compound	case	functional	remark	result
gas-phase proton-transfer reaction PtCl2(CO)2 + CH3OH → Pt(CH3O)Cl(CO)2 + HCl	-	PBE0-D3(BJ)//ωB97X-D3(BJ)	the same calculation in ωB97M-V missed its lab check on activation energies; one step's saddle wasn't found in DFT	enthalpy of the singlet transition state for step 1 of 2 relative to the separated reactants at 298 K 98.8 kJ mol⁻¹
the gas-phase ligand exchange Ru(C2H5)Cp(CO)2 + SiH3N(CH3)2 → Ru(N(CH3)2)Cp(CO)2 + SiH3CH2CH3	-	r2SCAN-D4//ωB97X-D3(BJ)	not checked against measurements; part of the path wasn't followed, so the barrier may be higher	298 K enthalpy of the transition structure on the singlet PES relative to infinitely separated reactants 227.1 kJ mol⁻¹
ligand-exchange pathway from IrF$_6$ + Al(C$_2$H$_5$)$_3$ to Ir(C$_2$H$_5$)F$_5$ + Al(C$_2$H$_5$)$_2$F in the gas phase	-	PW6B95-D3(BJ)//ωB97X-D3(BJ)	not checked against measurements; strong spin-orbit coupling is left out	transition-state enthalpy at 298 K (relative to the separated reactants, quartet path, step 1 of 2) -254.1 kJ/mol
gas-phase reaction HN(CH3)2 + SiCl(OSiH3)3 → HCl + Si(OSiH3)3(N(CH3)2)	second reactant: a molecular model of a chloride; surface modeled: silica	PW6B95-D3(BJ)//ωB97X-D3(BJ)	not checked against measurements	enthalpy of the singlet transition state for step 1 of 2 relative to the separated reactants at 298 K -1.0 kJ mol⁻¹
the gas-phase ligand exchange RhCl3 + Al(C2H5)3 → Rh(C2H5)Cl2 + Al(C2H5)2Cl	-	ωB97M-V//ωB97X-D3(BJ)	not checked against measurements; a ground state's spin is unsure	enthalpy of the singlet transition state for step 2 of 2 relative to the separated reactants at 298 K -242.8 kJ mol⁻¹
the gas-phase protolysis Ru(EtCp)(dmpd) + HI → Ru(EtCp)I + Hdmpd	Hdmpd: 2,4-dimethyl-1,3-pentadiene, dmpd: 2,4-dimethylpentadienyl	ωB97M-V//ωB97X-D3(BJ)	this method missed its lab check on activation energies; a far lower saddle may exist	enthalpy of the singlet transition state for step 1 of 2 relative to the separated reactants at 298 K -0.3 kJ mol⁻¹
gas-phase oxidative addition Ir(MeCp) + CH4 → IrH(MeCp)(CH3)	-	ωB97M-V//ωB97X-D3(BJ)	this method missed its lab check on activation energies; DFT didn't confirm the whole path; strong spin-orbit coupling is left out	enthalpy of the transition state at 298 K relative to the separated reactants for step 2 of 2 on the triplet pathway -63.5 kJ mol⁻¹
ligand-exchange pathway from MoF$_6$ + Al(CH$_3$)$_2$Cl to MoClF$_5$ + Al(CH$_3$)$_2$F in the gas phase	-	PBE0-D3(BJ)//ωB97X-D3(BJ)	not checked against measurements	enthalpy of the singlet transition state for step 1 of 2 relative to the separated reactants at 298 K -6.4 kJ mol⁻¹